First-principles data

Task: estimate the r2SCAN+rVV10 on rescaled rev-vdW-DF2 geometries result for O diffusion into the Pd(111) surface (1.7 O atoms/nm², from its most stable site up to 2.15 Å deep to that 2.15 to 4.3 Å deep) (remark: not checked against measurements; not the effective barrier, as the route passes a lower minimum that would trap the atom).
Answer: energy of the saddle point relative to the starting site, without zero-point energy 1.11 eV